First-principles data

Task: estimate the r2SCAN meta-GGA result for the (11-20) surface of YScAu2Ga2 in P-3m1 (4.4 Å film).
Answer: electron work function 4.1 eV

Q: What does HSE03 give for the IrNiCu$_4$ (101) surface in P4/mmm (10.1 Å thick film)?
A: The electron work function is 4.6 eV.

Q: What does DFT (PBEsol) give for a slab cut parallel to the (100) plane of YAuCuSi$_2$ (ca. 10 Å thick)?
A: The electron work function is 4.3 eV.

Q: What does HSE12s give for the Pt$_3$Cu$_4$ (100) surface in C2/m (10.4 Å thick film)?
A: The electron work function is 4.6 eV.